Calculated properties

Task: estimate the PBEsol ΔSCF on r2SCAN+rVV10 geometries result for a surface W atom (bonded to 2 O and 10 W, and to C of the adsorbate; 1.1 Å below the adsorbate-free surface's top heavy atom) beside the adsorbed product of the step AlMe3 → AlMe2* + Me* on W(110)-(2×1) with 0.5 ML of O in threefold hollow sites (coverage 0.88 × 10¹⁴ cm⁻²) (remark: its lab check passed, but had no case like this; the product may have lower forms).
Answer: W 4f7/2 binding energy (referenced to the Fermi level, calibrated to one measured line) 31.82 eV and W 4f7/2 binding energy shift relative to the substrate peak 0.43 eV